Computed values

compound  system  theory  remark  QCC C_Q for Zn-67 [MHz]
amorphous InGaZnO4 of low density (5.53 g/cm³)  Zn atom (bonded to 4 O; 3.98 Å from the defect) at an O vacancy holding one H (charge +1; as H on metal; the missing O was bonded to 3 Ga and 1 Zn; nearest metals Ga at 2.1 Å, Zn at 2.2 Å, Ga at 2.4 Å, Ga at 2.5 Å and Ga at 3.1 Å)  HSE06 on r2SCAN geometries  such values missed their lab check; a learned potential made the glass; the structure isn't a minimum in HSE06  -28.3